polar orthorhombic (Pca21) HfO2 with La on 6.25% of the cation sites and Nb on 6.25% of the cation sites, clamped to the polar phase's (001) plane at -2% biaxial strain, in its own lowest orientation, one quasi-random Hf28La2Nb2O64 cell by DFT (PBEsol) (remark: not checked against measurements) => energy difference from the polar Pca2_1 film, E − E_film(Pca2_1) -21.7 meV per formula unit
underdense amorphous InGaZnO₄ of density 5.24 g/cm³, In atom (bonded to 4 O; to 5 O without the defect; 3.81 Å from the defect) at interstitial H (charge +1; as a hydroxyl; nearest metals Zn at 2.5 Å, In at 2.7 Å, Zn at 3.0 Å, Zn at 3.1 Å and Ga at 3.4 Å) by DFT (r2SCAN) (remark: not checked against measurements; a learned potential made the glass; includes a lasting rearrangement of the glass; without the cell's charged background, about 0.2 eV higher per unit of positive charge; with the core hole its sign may differ) => initial-state In 1s core-level binding energy shift relative to the In average in the defect-free film -0.01 eV, initial-state ΔBE(In 1s) vs. the same atom without the defect 0.47 eV
RuH₂(PF₃)₃ + SiH₂Cl₂ → RuH₃(SiHCl₂)(PF₃)₃ (gas phase, oxidative addition) by PW6B95-D3(BJ)//ωB97X-D3(BJ) (remark: the same calculation in ωB97M-V missed its lab check on transition metals' reaction enthalpies) => ΔH of reaction at 298 K -128.2 kJ/mol
α-Ge, As-vacancy complex (As_Ge–V_Ge), at the measured lattice, charge -1, atom: Ge with 3 Ge at 2.50 to 2.51 Å, 2.0 Å from the defect by HSE06 ΔSCF on r²SCAN geometries (remark: such values missed their lab check; the ground state's spin is unsure; one k-point can split like atoms by about 0.3 eV) => Ge 2p core-level binding energy shift from the defect-free crystal -0.93 eV
anatase (O₂Ti), Co replacing Ti (Co_Ti), N↑ − N↓ equivalent to 2 μB at q = +1 and 1 μB at q = 0 by DFT (r2SCAN) (remark: the same atoms are lower as another defect; such energies were too low in their lab check) => vertical photoluminescence energy for electron capture at charge +1 1.23 eV
m-O₂Zr, Ti–vacancy defect pair (Ti_Zr–V_O), charge +1, spin 1/2, on the O site with 3 Zr at a mean 2.09 Å, about C1 symmetry, nucleus: Ti with 6 O at 1.95 to 2.33 Å, part of the defect and with the most spin by PBEsol on HSE06 geometries => Voronoi spin population of the atom 0.726 electrons
freestanding HfO₂ membrane with (100) faces and 6 cation layers, derived from the polar oIII polymorph (Pca2_1), polar axis ∥ c, uncapped, 1×2 cell, Hf-site Mg doping in the first subsurface cation plane, 1 Mg and 1 O vacancy per 51 Å² by PBEsol on r²SCAN+rVV10 geometries (remark: the same calculation in r2SCAN+rVV10 missed its lab check; the doped film is only metastable with the dopants in the middle; includes a rearrangement of a face with the dopants in the middle) => segregation energy from the film center, negative if favorable -0.639 eV per Mg
KTaO₃ perovskite, (111)-oriented film, +2% biaxial strain, Cm, a_pc ≤ b_pc ≤ c_pc by r²SCAN+rVV10 (remark: not checked against measurements) => unit-cell edge length a 4.016 angstrom, unit-cell dimension b 4.016 angstrom, c-axis length 4.021 angstrom, cell volume divided by the number of formula units 64.79 Å3, average bond angle at the anions bridging octahedra 176.4 °, maximum absolute deviation of the lattice angles α, β, γ from 90° 1.3 °
non-crystalline In-Ga oxide of metal composition In:Ga = 2:1, Ga atom (bonded to 5 O; to 4 O without the defect; 3.25 Å from the defect) at an O vacancy (charge +2; the missing O was bonded to 2 In and 1 Ga; nearest metals Ga at 2.0 Å, In at 2.3 Å, In at 2.5 Å, Ga at 2.7 Å and In at 3.0 Å) by DFT (r2SCAN) (remark: such values missed their lab check; a learned potential made the glass; the sign means little, as η is near 1) => nuclear quadrupole coupling constant C_Q of ⁷¹Ga -21.5 MHz, asymmetry parameter η of the electric field gradient tensor 0.98
Al-decorated Σ9 (114)[11̄0] symmetric tilt grain boundary in fcc Ir, substitutional (Ir replaced), solute loading 3.19 atoms per nm² by DFT (r2SCAN) (remark: a lower structure may exist) => nearest-neighbour Al–Ir spacing (minimum) 2.51 angstrom, minimum Al–Al separation 2.72 angstrom, net atomic charge of the Al solute from Bader analysis 2.24 e, additional expansion perpendicular to the boundary plane vs. the clean boundary -0.08 angstrom
bare Ta(110), surface Ta atom (bonded to H and 10 Ta; level with the adsorbate-free surface's top heavy atom) beside reacted AlMe2Cl (split into C2H5Al (on Ta), H (on Ta) and Cl (on Ta)), coverage 0.81 per nm² by r²SCAN ΔSCF on r²SCAN+rVV10 geometries (remark: its lab check passed, but had no case like this; other products may be lower) => binding energy of the Ta 4f7/2 photoemission line (zero at the Fermi level, calibrated using one measured line) 21.87 eV, XPS chemical shift of Ta 4f7/2 from the substrate component 0.30 eV, initial-state term of ΔE_B(Ta 4f7/2) relative to the substrate line 0.36 eV, relaxation contribution to the Ta 4f7/2 chemical shift with respect to the substrate peak -0.06 eV
non-crystalline In-Zn oxide of metal composition In:Zn = 1:2, Zn atom (bonded to 4 O; 2.81 Å from the defect) at an O vacancy holding one H (charge -1; as H on metal; the missing O was bonded to 3 Zn; nearest metals Zn at 1.7 Å, Zn at 1.7 Å, Zn at 2.8 Å, Zn at 3.1 Å and In at 3.1 Å) by DFT (r2SCAN) (remark: not checked against measurements; a learned potential made the glass; it may ionize in a larger cell; metals trap two of the electrons, and in HSE06 such forms are almost never as stable as charge +1; includes a lasting rearrangement of the glass; without the cell's charged background, about 0.2 eV higher per unit of positive charge; with the core hole its sign may differ) => initial-state Zn 1s core-level binding energy shift relative to the Zn average in the defect-free film 0.40 eV, initial-state ΔBE(Zn 1s) vs. the same atom without the defect 0.31 eV
rutile O₂Sn (P4₂/mnm, tetragonal), Sc replacing Sn (Sc_Sn), N↑ − N↓ equivalent to 2 μB at q = +1 and 1 μB at q = 0 by HISS => mass-weighted structural difference ΔQ = (Σ m_i ΔR_i²)^½ between charge states +1 and 0 3.32 amu^½ Å, ΔR_max between charge states +1 and 0 0.19 angstrom
Al(CH₃)₂ adsorbed on an aluminum-terminated RuAl(100) slab precovered with 16.7 oxygen atoms per nm², supercell area of 1.07 nm² by RPBE//rev-vdW-DF2 (remark: the same calculation in rev-vdW-DF2 missed its lab check on clean surfaces; the surface itself rearranges; the layer rearranges into a lower form than its reference; an adsorbed state may be short-lived) => ΔE_f (vs. Al(s), CH₄(g), H₂(g)) -0.92 eV
non-crystalline In-Zn oxide of metal composition In:Zn = 5:1, O atom (bonded to 4 In; 2.79 Å from the defect) at an O vacancy holding one H (charge -1; as H on metal; the missing O was bonded to 4 In; nearest metals In at 2.0 Å, In at 2.2 Å, In at 2.3 Å, In at 2.4 Å and Zn at 3.3 Å) by DFT (r2SCAN) (remark: not checked against measurements; a learned potential made the glass; it may ionize in a larger cell; metals trap two of the electrons, and in HSE06 such forms are almost never as stable as charge +1; without the cell's charged background, about 0.2 eV higher per unit of positive charge; with the core hole its sign may differ) => initial-state O 1s core-level binding energy shift relative to the O average in the defect-free film 0.12 eV, initial-state ΔBE(O 1s) vs. the same atom without the defect 0.01 eV
grain-boundary diffusion of Ti along the (112̄3)[11̄00] symmetric tilt boundary of hcp Ru by RPBE (remark: the same calculation in r2SCAN missed its lab check; may depend on the cell's width) => activation energy for diffusion along [112̄2̄] (including any defect formation energy) 2.52 eV, activation energy difference relative to bulk diffusion, along the easiest direction -2.27 eV, Q_gb,min − Q_bulk + E_seg -3.05 eV